DFT results

| Compound | Symmetry | Case | Method | Remark | Result |
|---|---|---|---|---|---|
| Mg4ZnS5 | R3m | +1.5% uniaxial strain along [11-20] | r2SCAN meta-GGA | - | electron effective mass 0.27 mₑ |
| Al4 Co2 Ir3 | Pmmm | - | PET-OMat-S (machine-learned potential) | - | volume per atom 17 Å3/atom |
| Al1 Hf1 Ti1 | P63/mmc | - | MACE-MPA-0 (machine-learned potential) | - | isotropic shear modulus μ (Hill approximation) 64.18 GPa; E_VRH 165.9 GPa; elastic stiffness constant C11 214.5 GPa; elastic stiffness constant C12 120.2 GPa; elastic stiffness constant C13 58.41 GPa; elastic stiffness constant C33 297.8 GPa |
| Ba2 O9 Pb1 Ru3 | R-3m | - | SevenNet-l3i5 (machine-learned potential) | without LO-TO splitting | highest phonon wavenumber at q = 0 (without LO–TO splitting) 602 cm⁻¹ |